Calculated properties

Calculations on FeZnBaKO4 (P-1) with DFT-r2SCAN yield an E_form of -1.98 eV per atom. Calculations on ErYO6Se (P2_1/c) with r2SCAN+rVV10 yield an E_form of -2.65 eV per atom. Calculations on Bi2GeS5 (P2_1/c) with r2SCAN+rVV10 yield a mass per unit volume of 5.48 g/cm^3, an energy relative to the most stable decomposition products of 13 meV/atom and a cohesive energy per atom of 3.49 eV per atom. Calculations on Pt3Ta (Pm-3m) with DFT-r2SCAN yield a centroid of the occupied platinum d states of -4.74 eV. Calculations on ScMnInBi3 (P4/mbm) with r2SCAN+rVV10 yield an E_form of -0.24 eV per atom. With DFT-r2SCAN, we obtain for BeTiN2 (P3m1) an E_form of -1.43 eV per atom. With r2SCAN+U, we obtain for HfNi2O5 (P2_1/c) a mean atomic volume of 10.6 A^3/atom. Calculations on Ir5RuMnMo (Amm2) with DFT-r2SCAN yield an E_form of -0.27 eV per atom.